Computed values

Q: What does r2SCAN+rVV10 give for an otherwise bare anatase TiO2(001) slab carrying 1.6 adsorbed HBr per nm² (1.28 nm² supercell) (remark: a rebuilt layer, which a real surface needn't reach; the starting surface has a lower form)?
A: The highest occupied level of the slab's upper half (relative to vacuum) is -7.74 eV and the lowest unoccupied level of the slab's upper half (relative to vacuum) is -5.41 eV.